Calculated properties

Within PBEsol ΔSCF on r²SCAN+rVV10 geometries, a surface Hf atom (bonded to 6 O, and to Cl of the adsorbate; 1.5 Å below the adsorbate-free surface's top heavy atom; one of 2 alike) beside reacted SiCl2 (split into ClSi (on Hf and O) and Cl (on Hf)) on hydroxylated monoclinic HfO<sub>2</sub>(-111) surface (2.3 terminal OH/nm², 2.3 bridging OH/nm²) (at a coverage of 0.76/nm²) (remark: its lab check passed, but had no case like this; other products may be lower; less sure for a transition metal in a compound) is found to have a core-level Hf 4f7/2 binding-energy shift (relative to the substrate's own line) of 0.09 eV.